First-principles data

Q: What does rev-vdW-DF2 give for O-precovered Rh(111) (11.9 O per nm²) with adsorbed H₂O₂ (surface cell area 1.01 nm²)?
A: The d_min(O–Rh), adsorbate O to surface Rh is 2.23 Å, the intra-adsorbate O–H bond length is 0.99 Å and the d_O–O of the adsorbed species is 1.47 Å.